Simulation summary

r2SCAN+rVV10 predicts that monoclinic C4H5GdN2O7S (P2_1/c, #14) has a mean Gd Bader volume of 14.1 Å^3, a mean C Bader volume of 7.9 Å^3, a mean O Bader volume of 16.0 Å^3, a mean N Bader volume of 13.9 Å^3, a mean H Bader volume of 3.5 Å^3 and a mean S Bader volume of 3.5 Å^3. r²SCAN predicts that monoclinic Li3Cr2TiSe6 (C2/m, #12) has a mean Li Bader volume of 3.8 Å^3, a mean Cr Bader volume of 10.7 Å^3, a mean Ti Bader volume of 10.5 Å^3 and a mean Se Bader volume of 30.4 Å^3. r²SCAN gives Y2Ni4AgGe3 (P-4m2) a mean Y Bader volume of 15.2 Å^3, a mean Ni Bader volume of 14.8 Å^3, a mean Ag Bader volume of 18.1 Å^3 and a mean Ge Bader volume of 18.2 Å^3. r²SCAN predicts that Ti4Cr2Ge3C3 (C2/c) has a mean Ti Bader volume of 9.1 Å^3, a mean Cr Bader volume of 9.8 Å^3, a mean Ge Bader volume of 20.0 Å^3 and a mean C Bader volume of 12.0 Å^3. r²SCAN gives orthorhombic SrMg2In6 (Immm, #71) a mean Sr Bader volume of 22.4 Å^3, a mean Mg Bader volume of 8.3 Å^3 and a mean In Bader volume of 34.8 Å^3. r2SCAN+rVV10 gives monoclinic Nb2PdSe2S4 (C2/m, #12) a mean Pd Bader volume of 17.2 Å^3, a mean Nb Bader volume of 12.2 Å^3, a mean Se Bader volume of 25.1 Å^3 and a mean S Bader volume of 22.7 Å^3. r²SCAN gives orthorhombic TiNb2Sb (Ama2, #40) a mean Ti Bader volume of 11.8 Å^3, a mean Nb Bader volume of 18.0 Å^3 and a mean Sb Bader volume of 24.8 Å^3. r²SCAN gives B2 NiGa a mean Ni Bader volume of 12.0 Å^3 and a mean Ga Bader volume of 11.8 Å^3.